compound & symmetry & system & theory & result \\
\hline
cubic Nb2VW & Fm-3m, no. 225 & - & DFT (PBEsol) & K_0 216 GPa \\
alpha-quartz GeO2 & P3121, no. 152 & (10-11) slab, 6.9 Å thin film & DFT (PBEsol) & γ_surf 1.2 J/m2 \\